{"formula": "amorphous oxide of In and Ga in the atomic ratio 2:1", "case": "O atom (neighbours Ga at 1.85 Å (which has 4 O), In at 2.19 Å (5 O), In at 2.20 Å (6 O), In at 2.39 Å (6 O); 2.52 Å from the defect) at an O vacancy (charge +2; the missing O was bonded to 3 In; nearest metals In at 1.8 Å, In at 2.1 Å, In at 2.5 Å, In at 3.3 Å and Ga at 3.3 Å)", "xc": "LAK with a full core hole on r²SCAN geometries", "remark": "such values missed their lab check; a learned potential made the glass; includes a lasting rearrangement of the glass", "O K-edge XANES onset shift (same atom, with defect minus without) [eV]": -0.05, "defect-induced shift of the same atom's O K-edge absorption centroid [eV]": -0.08}
{"formula": "amorphous mixed oxide of indium, gallium and zinc in the atomic proportions 4:1:1", "case": "O atom (neighbours In at 2.03 Å (which has 5 O), In at 2.12 Å (5 O), In at 2.17 Å (5 O); 2.7 Å from the defect) at an O vacancy (charge 0; the missing O was bonded to 3 In; nearest metals In at 1.7 Å, In at 2.1 Å, In at 2.5 Å, In at 3.1 Å and In at 3.1 Å)", "xc": "LAK with a full core hole on r²SCAN geometries", "remark": "such values missed their lab check; a learned potential made the glass; it may ionize in a larger cell", "O K-edge XANES onset shift (same atom, with defect minus without) [eV]": 0.00, "defect-induced shift of the same atom's O K-edge absorption centroid [eV]": -0.17}
{"formula": "a-InGaZnO4 (low density, 5.24 g/cc)", "case": "O atom (of a hydroxyl; neighbours Zn at 1.96 Å (which has 4 O), In at 2.13 Å (5 O); H at 0.966 Å; 0.97 Å from the defect) at interstitial H (charge +1; as a hydroxyl; nearest metals Zn at 2.5 Å, In at 2.7 Å, Ga at 3.2 Å, Ga at 3.4 Å and Zn at 3.5 Å)", "xc": "r²SCAN with half a core hole", "remark": "such values missed their lab check; a learned potential made the glass", "O K-edge XANES onset shift (same atom, with defect minus without) [eV]": 2.46, "defect-induced shift of the same atom's O K-edge absorption centroid [eV]": 1.43}
{"formula": "amorphous Ga-Zn oxide (Ga:Zn = 5:1)", "case": "O atom (neighbours Ga at 1.94 Å (which has 3 O), Zn at 2.01 Å (4 O), Ga at 2.03 Å (4 O), Ga at 2.05 Å (5 O); 2.3 Å from the defect) at an O vacancy (charge 0; the missing O was bonded to 3 Ga; nearest metals Ga at 1.5 Å, Ga at 1.6 Å, Ga at 2.1 Å, Ga at 3.6 Å and Ga at 3.7 Å)", "xc": "LAK with a full core hole on r²SCAN geometries", "remark": "such values missed their lab check; a learned potential made the glass", "O K-edge XANES onset shift (same atom, with defect minus without) [eV]": -0.53, "defect-induced shift of the same atom's O K-edge absorption centroid [eV]": -0.23}
{"formula": "amorphous oxide of In and Ga in the atomic ratio 1:2", "case": "O atom (neighbours Ga at 2.02 Å (which has 5 O), In at 2.07 Å (5 O), In at 2.11 Å (5 O), Ga at 2.20 Å (5 O); 2.73 Å from the defect) at an O vacancy (charge 0; the missing O was bonded to 2 In and 2 Ga; nearest metals Ga at 1.5 Å, In at 1.9 Å, In at 2.3 Å, Ga at 2.5 Å and Ga at 3.4 Å)", "xc": "r²SCAN with half a core hole", "remark": "such values missed their lab check; a learned potential made the glass", "O K-edge XANES onset shift (same atom, with defect minus without) [eV]": -0.23, "defect-induced shift of the same atom's O K-edge absorption centroid [eV]": -0.20}
{"formula": "amorphous mixed oxide of indium, gallium and zinc in the atomic proportions 1:4:1", "case": "O atom (of a hydroxyl; neighbours Ga at 1.84 Å (which has 5 O), Zn at 1.93 Å (4 O); H at 0.993 Å; 0.99 Å from the defect) at interstitial H (charge +1; as a hydroxyl; nearest metals Zn at 2.5 Å, Ga at 2.5 Å, Ga at 2.6 Å, Zn at 2.6 Å and Ga at 2.7 Å)", "xc": "LAK with a full core hole on r²SCAN geometries", "remark": "such values missed their lab check; a learned potential made the glass", "O K-edge XANES onset shift (same atom, with defect minus without) [eV]": 1.89, "defect-induced shift of the same atom's O K-edge absorption centroid [eV]": 1.47}
{"formula": "amorphous oxide of Ga and Zn in the atomic ratio 1:1", "case": "O atom (of a hydroxyl; neighbours Ga at 1.83 Å (which has 4 O), Ga at 1.92 Å (5 O); H at 1.013 Å; 1.01 Å from the defect) at interstitial H (charge +1; as a hydroxyl; nearest metals Zn at 2.5 Å, Ga at 2.5 Å, Ga at 2.5 Å, Ga at 2.6 Å and Zn at 2.8 Å)", "xc": "r²SCAN with a full core hole", "remark": "such values missed their lab check; a learned potential made the glass; includes a lasting rearrangement of the glass", "O K-edge XANES onset shift (same atom, with defect minus without) [eV]": 1.09, "defect-induced shift of the same atom's O K-edge absorption centroid [eV]": 0.94}